{"formula": "CsScS2", "sg": "P6_3/mmc", "case": "under 2 GPa", "xc": "HSE06 hybrid DFT", "unit cell dimension a [Å]": 3.827, "cell length c [Å]": 15.66, "crystal density [g/cc]": 4.044, "mean NN distance [Å]": 2.794, "shortest center-to-vertex distance in the Cs coordination polyhedron [Å]": 3.366, "distance from Cs to its farthest first-shell neighbor [Å]": 3.366}
{"formula": "Zr2Ti4GeAs2", "sg": "Amm2", "xc": "GGA-PBEsol", "density of states within about 0.2 eV of the Fermi energy [states/eV per atom]": 0.576}
{"formula": "Ga5AlP2Sb4", "sg": "C2", "case": "ε_biax = -2.4% in the (001) plane, all other strains zero", "xc": "mBJ", "theoretical energy gap [eV]": 1.34}
{"formula": "magnesium cyanamide", "sg": "R-3m", "case": "uniaxial [0001] strain of -3%, laterally clamped", "xc": "r2SCAN meta-GGA", "theoretical energy gap [eV]": 4.53}